* W5Al2C4 [R3m]: r2SCAN calculated density 12.86 g/cm3, energy relative to competing phases 96 meV per atom, cohesive energy (E_coh) 7.13 eV atom⁻¹, DOS at E_F 0.26 per eV per atom